Simulation summary

| Compound | Space group | Theory | Lowest Γ-point phonon frequency excluding acoustic modes (imaginary reported as negative) [cm⁻¹] |
|---|---|---|---|
| ordered Cd0.6Zn0.4Se0.8Te0.2 | Imm2, #44 | GGA-PBEsol | 30.22 |
| Pd3Cu7 | C2/m, #12 | MACE-MPA-0 (machine-learned potential) | 76.71 |